C14H15AlBCl4NO2 (P-1)
functional: r2SCAN+rVV10
m_h* at 6° from [110]: 3.6 mₑ
m_h* at 12° from [1−10]: 13 mₑ

niobium iridium sulfide (NbIrS4) (Pmn21)
functional: HSE06 hybrid DFT
computed minimum direct band gap: 0.92 eV
computed fundamental gap including spin–orbit effects: 0.85 eV
computed E_g^dir (with SOC): 0.90 eV